Q: What does r2SCAN+rVV10 give for stibnite-type BiSbSe$_{3}$?
A: The E$_{form}$ is -0.4 eV per atom.

Q: What does the study of doping limits (r2SCAN+rVV10, against HSE06's band edges) give for chalcopyrite copper gallium telluride?
A: The n-type doping limit below the conduction band minimum is 0.76 eV, the p-type pinning energy relative to the VBM is -0.41 eV and the larger of the n-type and p-type doping limits is 0.76 eV.

Q: What does r2SCAN+rVV10 give for orthorhombic Li$_{5}$ReN$_{4}$ (space group No. 59)?
A: The elastic shear modulus is 50 GPa and the Young's modulus E is 124 GPa.

Q: What does DFT (r2SCAN) give for Pd as a dilute alloying solute in rhombohedral Ti$_{4}$MoC$_{5}$ (space group No. 166)?
A: The Pd solution energy E$_{sol}$ is 2.25 eV, the palladium solution energy E$_{sol}$ at saturation is 2.69 eV and the ΔV$_{rel}$(Pd) is 14.6 Å^3.

Q: What does DFT (r2SCAN) give for the (10-10) surface of InAl2N3 (space group P63mc)?
A: The ionization potential (IP) is 4.7 eV.

Q: What does r2SCAN+rVV10 give for rhombohedral arsenic telluride?
A: The volumetric mass density is 6.24 g/cm3, the energy above the convex hull of competing phases is 17 meV/atom and the cohesive energy (E$_{coh}$) is 2.72 eV per atom.
In experiments on As2Te3 (C2/m), the cohesive energy is 2.64 eV per atom (heats of formation). In experiments on As2Te3 (monoclinic, C2/m), the density is 6.25 g/cm³.

Task: estimate the rev-vdW-DF2 result for trigonal Nb$_{3}$TeI$_{3}$Cl$_{4}$ (space group No. 156).
Answer: E$_{form}$ -1.0 eV per atom

Task: estimate the r2SCAN+rVV10 result for orthorhombic ScGeTe$_{4}$ (space group No. 36).
Answer: incompressibility 26 GPa

Q: What does hybrid DFT (HSE06) give for MnZr7Mo8O32 (space group P1)?
A: The E$_{form}$ is -2.6 eV per atom.

Task: estimate the r2SCAN+rVV10 result for cubic Sc$_{3}$ZrO (space group No. 221) (non-spin-polarized).
Answer: volumetric mass density 4.39 g/cm3, cohesive energy (E$_{coh}$) 5.48 eV per atom and Fermi-level density of states 1.296 per eV per atom

Q: What does DFT (r2SCAN) give for Hf4N (space group Pm-3m)?
A: The incompressibility is 153 GPa.

Task: estimate the DFT (r2SCAN) result for a (21$\bar{3}$0) slab of hexagonal Ti$_{2}$Mn$_{3}$Ge (space group No. 194).
Answer: E$_{vac}$ − E$_{F}$ 3.9 eV

Q: What does DFT (r2SCAN) give for calcite-type TiBO3 (space group R-3c) (remark: the magnetic order is undecided)?
A: The net magnetization is 0.2 μB/atom.

Task: estimate the hybrid DFT (HSE06) result for tetragonal In$_{2}$SnTe (space group No. 122).
Answer: theoretical band gap 0.2 eV

Task: estimate the DFT (r2SCAN) result for orthorhombic Sc$_{5}$MnRh$_{6}$ (space group No. 71).
Answer: maximum local magnetic moment 4.12 μ_B, magnetisation μ$_{0M}$ 0.28 T, absolute spin polarisation at the Fermi level 19 % and energy change from FM to the most stable non-FM ordering 23 meV per magnetic atom

Task: estimate the DFT (r2SCAN) result for a (20$\bar{1}$) slab of monoclinic Bi$_{2}$GaO$_{5}$ (space group No. 9) (alternative termination) (remark: may be polar).
Answer: surface energy γ 0.7 J m-2